Calculated properties

When a film of La3Sn7 on Ge(110) is calculated with DFT-r2SCAN, the interfacial energy is 0.14 J/m2.